DFT results

We ran hybrid DFT (HSE06) on gallium at a substitutional site complexed with sulfur at a substitutional site in Ge (at the measured lattice, charge 0, spin 1/2, about C3v symmetry, nucleus: Ge with 4 Ge at 2.45 Å, 7.94 Å from the atom with the most spin, mean of 6 alike) (remark: the cell is far too small for this state; sensitive to the k-mesh) and found that its Voronoi spin population of the atom is 0.008 electrons, its integrated s spin density inside the atomic PAW sphere is 0.003 electrons and its p contribution to the site's PAW-sphere spin magnetisation is 0.001 electrons. When the second transition state in the aqueous oxidation of the Si-As bond of SiF3-AsH2 (a cluster model of arsenic-doped silicon) by HO2⁻ (3 further explicit waters, etchant at 1 mol/L, multistep oxidation; at this point: As-O forms, Si-As breaks, O-O breaks and H transfer) is calculated with ωB97M-V/SMD//B3LYP-D4, the Wiberg bond index (WBI) for the Si-As bond to the departing group is 0.59, the IAO atomic charge at the Si centre is 1.84 e and the IAO partial charge of the leaving arsenic atom is -0.17 e. When *Si2H6 → *SiH3SiH2 + *H on Ru(10-15) predosed with oxygen to 8.9 atoms nm⁻² (A = 1.35 nm²) is calculated with optB88-vdW//rev-vdW-DF2 (remark: not checked against measurements; it may split as it lands; the layer rearranges into a higher form than its reference, and a lower one may exist; an adsorbate has partly split; an adsorbed state may be short-lived; the search may have missed a lower arrangement of the layer), the surface reaction energy ΔE, each adsorbate in its own cell is -0.94 eV. When the Al-Al pair (Al on Si's site) in NiSi in Pnma (MnP type structure, 96-site supercell, 3.85 Å apart, on lattice sites 3.80 Å apart, sharing 2 host neighbours) is calculated with DFT (r2SCAN), the excess relaxation volume of the pair over the two separated defects combined is 0.1 Å³, the greatest distance moved by a host atom is 0.12 angstrom, the q_Bader(Al) is 1.92 e, the shortest aluminum-nickel distance is 2.35 angstrom and the displacement of Al from the ideal lattice site is 0.10 angstrom.